First-principles data

crystal & symmetry & case & theory & remark & result \\
\hline
As$_5$Te$_7$I & P1, no. 1 & neutral I antisite on the Te site ($\mathrm{I_{Te}}$) (site 3 of 7), supercell of 26 atoms & PBEsol+D3(BJ) & doubtful: the moment doesn't fit the electron count, so bands are partly filled on this k-mesh & cell spin magnetic moment 0.543 Bohr magnetons; highest spin moment of any atom 0.073 Bohr magnetons \\
Mg$_4$ZnSe$_5$ & I-4m2, no. 119 & - & r2SCAN & - & formation energy -1.34 eV atom⁻¹ \\
HfTiRu & Cmcm, no. 63 & - & MACE-MPA-0 (machine-learned potential) & - & bulk modulus 157 GPa \\
In$_5$AlAs$_6$ & P31m, no. 157 & - & PBEsol & - & cell volume per atom 27.2 Å3/atom \\
Mg$_2$NiSi(11-20) surface & P6$_3$/mmc, no. 194 & 4.1 Å thick layer & HSE06 & doubtful & E$_{vac}$ − E$_F$ 3.76 eV \\
AsSBr & P2$_1$/m, no. 11 & - & rVV10 & - & cell volume per atom 25.9 Å3/atom \\
Nb4WMo3 & P4/mmm & - & HISS & - & near-Fermi-level density of states (DOS, window half-width ≈ 0.4 eV) 0.634 states/eV per atom \\
VPdS$_2$ & P-6m2, no. 187 & - & WC & - & near-Fermi-level density of states (DOS, window half-width ≈ 0.2 eV) 0.623 states/eV per atom; average electron speed at the Fermi level 2.909 10⁵ m/s \\
BaAgPdZn$_2$ & F222, no. 22 & - & r2SCAN+SOC & - & calculated energy band gap 0.00 eV \\
CsTlZn2Sb2 & P-3m1 & (11-20) surface, 4.5 Å film & LDA & - & electron affinity χ 2.75 eV \\
Pt$_3$Cu & - & (110)-oriented film, ≈10-Å-thick layer, film plane {100} in the underlying cubic frame & r2SCAN & - & near-Fermi-level density of states (DOS, window half-width ≈ 0.2 eV) 1.270 states/eV per atom \\
ZnTe & - & substitutional Be impurity at the Zn site ($\mathrm{Be_{Zn}}$), 1/16 substitution & HSE06 & - & substitution energy E$_{sub}$ 0.37 eV \\